Calculated properties

Compound & Space group & System & Functional & Remark & Result \\
\hline
TlNbO4 & P2/c & - & mBJ & - & theoretical smallest valence-to-conduction band gap at the same k-point 3.411 eV \\
tetragonal PdAgZn & I4mm & - & AM05 & - & formation energy from the elements -0.28 eV/atom \\
monoclinic TiSi₃O₈ & P2/m & - & PET-OMAD-S (machine-learned potential) & - & compression modulus 266 GPa \\
orthorhombic ScGe & Cmcm & sheared by +4.5% between the [001] and [100] axes & DFT-HSE06 & without LO-TO splitting & maximum zone-center phonon frequency (no LO-TO splitting) 293 cm-1 \\
rhombohedral Cd₂YSbO₆ & R3 & - & DFT-PBEsol & without LO-TO splitting & maximum zone-center phonon frequency (no LO-TO splitting) 687 cm-1 \\
La4PAsSb2 & P2/m & +0.5% uniaxial strain along [001] & DFT-PBEsol & - & density of electronic states g(E) within roughly 0.2 eV on either side of the Fermi level 0.151 states/eV per atom; strain energy 0.195 meV atom⁻¹; longitudinal stress in uniaxial tension (+) or compression (−) 0.370 GPa \\
rhombohedral Ti₃N₂ & R3m & - & M11-L & - & density of electronic states g(E) within roughly 0.2 eV on either side of the Fermi level 0.542 states/eV per atom \\
monoclinic Nb₂VAl₃ & C2/m & - & DFT-HSE06 & - & density of electronic states g(E) within roughly 0.4 eV on either side of the Fermi level 0.425 states/eV per atom; Hill-averaged shear modulus GH 65.52 GPa; Hill-averaged Young's modulus 172.3 GPa; maximum zone-centre vibrational frequency of the computational cell 332.3 cm-1; Poisson's ratio (Voigt–Reuss–Hill average) 0.315; aggregate compressional wave velocity VP 6.592 km/s \\
tetragonal ordered Rb₀.₅K₀.₅CaP & P4mm & - & evGW0@PBEsol & - & theoretical smallest valence-to-conduction band gap at the same k-point 2.764 eV \\
tetragonal Au₂CdI₄ & I-42m & using the Ag₂CdI₄ cell parameters & BEEF-vdW & without LO-TO splitting & maximum zone-center phonon frequency (no LO-TO splitting) 122 cm-1 \\
orthorhombic ordered Hf₀.₅Ti₀.₅RuO₄ & Cmmm & - & DFT-r2SCAN & - & density of electronic states g(E) within roughly 0.4 eV on either side of the Fermi level 0.575 states/eV per atom; Hill-averaged shear modulus GH 91.87 GPa; Hill-averaged Young's modulus 244.7 GPa; Poisson's ratio (Voigt–Reuss–Hill average) 0.332; aggregate compressional wave velocity VP 7.236 km/s; transverse sound velocity vt of the polycrystalline aggregate 3.630 km/s \\
La2Ni2AsP & P-6m2 & - & MACE-MPA-0 (machine-learned potential) & without LO-TO splitting & maximum zone-center phonon frequency (no LO-TO splitting) 255 cm-1 \\